CoCrFePb (F-43m) by PBEsol => bulk modulus 179 GPa
WO3 (Pm-3m), +3.6% biaxial strain in the (111) plane, other dimensions held by HSE06 => lowest optical phonon at the zone centre (negative if imaginary) -455.8 cm⁻¹
Fe2NiPd (Cmmm), with the lattice vectors of Fe2PtPd by BLYP => magnetic moment 1.71 μB per atom
ordered ZnSe0.375Te0.625 (P3m1) by HSE06 => electron effective mass 0.15 electron masses
AuNbTiZr (P4mm) by PBEsol => volume 18.0 Å³ per atom
H4Na2Pd (I4/mmm) by SevenNet-l3i5 (machine-learned potential) => volume 13.5 Å³ per atom
Cu3Mg3S4Te2 (P3m1), under 2 GPa by PBEsol+DMFT => largest lasting moment of a d shell in the paramagnet 0.034 μB, largest instantaneous moment of a d shell 0.436 μB, mass enhancement of the quasiparticles 1.013
SrCu2GaSn (Imm2) by r2SCAN => bulk modulus 68 GPa
Mg3O8Si2Zn (Cm) by PBEsol => electron effective mass 0.38 electron masses
Sr2Mn4PbGe3 (Amm2) by PBEsol => formation energy -0.17 eV per atom
Nb4B2SnTe (P-6m2) by r2SCAN => volume 16.7 Å³ per atom
K2CdSnS4 (I-42m), at 3 GPa by DSH => theoretical smallest direct gap 4.083 eV